First-principles data

Calculations on the Nb4GaS8 (01-12) surface (space group #160) with r²SCAN yield a surface energy of 0.44 J/m2.
Calculations on strontium thioaluminate (space group #66) with r²SCAN+U, at the ground state's structure yield an estimated depth of Ce³⁺'s 5d level below the conduction band of 1.85 eV.